Calculated properties

With r2SCAN, we obtain for the shifted antiphase boundary on (110) in GaP in F-43m (after sliding sideways from the ideal structure) (remark: not checked against measurements) a fault energy per unit area of 820 mJ/m².